First-principles data

We ran MS1 on NpSi$_{3}$ [No. 123] and found that its density of states within about 0.4 eV of the Fermi level is 1.097 states/eV per atom and its largest spin moment on one atom is 2.375 μB.

We ran vdW-DF-C09 on neutral hydrogen in an interstitial position (H$_{\mathrm{i}}$) in RhIrNb$_{2}$ [No. 123] (cell size N$_{atoms}$ = 32) and found that its density of states within about 0.4 eV of the Fermi level is 0.797 states/eV per atom.